DFT results

* HfCp(NMe2)3 adsorbed on fluorinated bixbyite In2O3(111), with 3.4 bridging F per nm², molecular adsorption, coverage 0.56 nm⁻²: r2SCAN+rVV10 (remark: a bond of the surface opens) shortest bond from adsorbate N to surface In 2.35 Å, shortest bond from adsorbate Hf to surface F 2.10 Å, maximum change in Hf–N bond length upon adsorption 0.248 Å, maximum change in Hf–C bond length upon adsorption -0.073 Å, maximum change in C–N bond length upon adsorption 0.042 Å